Simulation summary

According to vdW-DF3-opt1, RbK₂ScCl₆ (R3̄) (+1.5% uniaxial deformation along [112̄0], cell otherwise fixed) has a calculated direct gap Eg,dir of 4.157 eV.
According to HSE06, Ba₃CaSe₄ (P4/mmm) (-4.5% uniaxial deformation along [110], cell otherwise fixed) has a calculated direct gap Eg,dir of 2.580 eV.